At the DFT-HSE06 level, a Sc–B defect pair (Sc_Al–B_Al) in 2H-aluminium nitride (charge -1, spin 1/2, about C1 symmetry, nucleus: Al with 4 N at 1.90 to 1.94 Å, 2.84 Å from the atom with the most spin) shows an aluminum-27 nuclear quadrupole coupling eQV_zz/h of -2.03 MHz, an asymmetry parameter of the electric-field-gradient (EFG) tensor of 0.48, a Voronoi spin population of the atom of 0.121 electrons, a s-projected spin magnetization within the atom's PAW sphere of 0.003 electrons, a Np↑ − Np↓ in the atom's PAW sphere of 0.015 electrons and an atomic d spin population ρd (PAW sphere) of 0.012 electrons.